r2SCAN+U predicts that rhombohedral MnFeMoSb2(PO4)6 [R3] has a formation enthalpy of -2.23 eV/atom.

Experimentally, V2O5 (Pmmn) has a formation enthalpy of -373 kcal/mol (298 K). r2SCAN+rVV10 predicts that α-vanadium pentoxide [Pmmn] has a formation enthalpy of -2.49 eV/atom.

r²SCAN gives NbIr5Sn2 [Cmmm] (no spin) a formation enthalpy of -0.24 eV/atom.

r2SCAN+rVV10 predicts that ScNbGe2 [Pmn21] has a formation enthalpy of -0.66 eV/atom.

HSE predicts that tetragonal Li2AlBS4 [I-4] has a formation enthalpy of -1.13 eV/atom.

r2SCAN+rVV10 predicts that rhombohedral K2ScSbSe4 [R-3m] has a formation enthalpy of -1.33 eV/atom.

r²SCAN predicts that monoclinic TlCa2VRe2O12 [C2/c] has a formation enthalpy of -2.31 eV/atom.

r²SCAN gives rhombohedral HfTaB4 [R-3m] a formation enthalpy of -0.88 eV/atom.

r2SCAN+rVV10 gives orthorhombic GdSc23Te12Se24 [Pmm2] a formation enthalpy of -1.77 eV/atom.

r2SCAN+rVV10 gives tetragonal Sn2SF2 [I4/mmm] a formation enthalpy of -1.48 eV/atom.

GGA-PBEsol gives orthorhombic BaB4N5H [Pnma] a formation enthalpy of -1.15 eV/atom.

r²SCAN gives monoclinic Cr3Si5B [C2] a formation enthalpy of -0.13 eV/atom.